diamond cubic Si in Fd-3m, Al on Si's site next to interstitial Ni, charge 0, spin 1/2, about Cs symmetry, nucleus: Si with 4 Si at 2.34 to 2.36 Å, 4.48 Å from the atom with the most spin, mean of 2 alike / DD-PBE0 on HSE06 geometries (remark: rough, as it's sensitive to the k-mesh; the isotropic part lacks core polarization) / isotropic ²⁹Si hyperfine coupling a: -4.05 MHz / axial ²⁹Si hyperfine coupling b (A∥ = a + 2b): -2.58 MHz
3C-SiC, C self-interstitial, 3C polytype, charge +1, spin 1/2, about D2 symmetry, nucleus: Si with 4 C at 1.87 to 1.89 Å, 7.35 Å from the atom with the most spin, mean of 4 alike / HSE06 hybrid DFT (remark: the isotropic part lacks core polarization) / isotropic ²⁹Si hyperfine coupling a: -6.62 MHz / axial ²⁹Si hyperfine coupling b (A∥ = a + 2b): -0.17 MHz